Calculated properties

Compound  Space group  System  Theory  Computed direct band gap [eV]  experiment
wurtzite zinc oxide  #186  (10-10) slab, 5.6 Å thin film  HSE06@PBE  3.020  bulk ZnO (wurtzite, P63mc): band gap = 3.37 eV
GaIn4P3As2  #160  (11-20) slab, 4.2 Å thin film  PBE+D3  1.864  -